Task: estimate the LDA result for MoPd2 (Immm) (remark: doubtful: it includes the strain energy of another functional's geometry).
Answer: formation energy per atom -0.15 eV/atom

Task: estimate the LDA result for Au2AgAl (R-3m, no. 166).
Answer: formation energy per atom -0.20 eV/atom

Q: What does HSE06 give for Pb5SSeTe3 (R3m, no. 160)?
A: The formation energy per atom is -0.50 eV/atom.

Q: What does rVV10 give for Bi2SbAsSe2Te4 (Pm, no. 6)?
A: The formation energy per atom is -0.19 eV/atom.

Task: estimate the LDA result for K2HfCl2I4 (C2/m, no. 12) (remark: doubtful: it includes the strain energy of another functional's geometry).
Answer: formation energy per atom -1.71 eV/atom

Q: What does r2SCAN+D3(BJ)-ATM give for Ta2RhSi2 (P4/mbm, no. 127)?
A: The formation energy per atom is -0.66 eV/atom.

Task: estimate the rev-vdW-DF2 result for WMo2STe3Se2 (Cm, no. 8).
Answer: formation energy per atom -0.42 eV/atom

Q: What does GGA-PBEsol give for Cd6ZnSe7 (R3m)?
A: The formation energy per atom is -0.57 eV/atom.